Simulation summary

[PBEsol] PdNiGe2 (#31), (010) surface plane, 11.2 Å film: average DOS within approximately ±0.2 eV of the Fermi level = 0.436 states/eV per atom
[WC] Zr3Al (P63/mmc), (0001) surface, 7.5 Å film: average DOS within approximately ±0.2 eV of the Fermi level = 1.796 states/eV per atom